Calculated properties

Compound  Space group  Case  Method  Remark  Result  experiment
Rb$_2$HfBr$_4$I$_2$  #12  +2.4% uniaxial strain along [010], other dimensions held  HISS  -  calculated band gap 4.3 eV  -
Sc4InSiC2  P-6m2  -  HSE  -  energy of formation -0.7 eV/atom  -
Al$_3$InP$_2$AsSb  #1  -  PBEsol+D3  doubtful  mean electron mass 0.24 m_e  -
Sc$_2$TiN$_2$  #166  -  LDA  -  volume 13 Å³/atom  -
HfAgCuIn  #216  -  r²SCAN  -  calculated band gap 0.0 eV  -
InAl$_3$P$_4$  #156  -  r²SCAN  without LO-TO splitting  top optical phonon 462 cm-1  -
SiS2  Pnnm  -  AFQMC  -  cohesive energy 4.016 eV/atom  SiS2 (Ibam): cohesive energy = 4.21 eV per atom (heats of formation)
RbCl2F  P4/mmm  +0.5% uniaxial strain along [100]  GGA-PBEsol  -  calculated smallest direct gap 2.325 eV  -